Computed values

[HISS] rutile (TiO2), substitutional platinum impurity at the titanium site, net spin 2 μB at charge +2 and 1 μB at charge +1 (remark: the spin is unsure; depends on the cell's size; the host also self-traps holes; such values missed their lab check): vertical photoionization energy (hole release from charge +2) = 2.09 eV
[r²SCAN+rVV10] otherwise clean GaAs(110), reaction CH3* + H* → CH4(g) (recombinative desorption) at two bonded surface atoms (Ga-CH3 and N-H), 1.35 nm² cell: zero-point correction to the activation barrier = -0.15 eV, zero-point correction to the reaction energy (to the separated products) = -0.07 eV